Simulation summary

Crystal  System  Method  Remark  Atoms-in-molecules (AIM) charge on the Ga undergoing attack [e]  Bader charge on the leaving O atom [e]  Bader charge q of the F from the incoming molecule [e]  net atomic charge of the transferred H from Bader analysis [e]
amorphous InGaZnO4  reaction Ga-O + HF → Ga-F + H-O of one molecule with one Ga-O bond, at one 1.84 Å bond picked as typical, with the attacked Ga bonded to 4 O, and the leaving O to 2 Ga and 2 In at angles of 104°, 121° and 135° to the bond, in the product  r²SCAN+rVV10  a learned potential made the glass; other bonds change too; the molecule falls apart with no barrier; the attacked bond doesn't fully break  1.95  -1.29  -0.80  0.61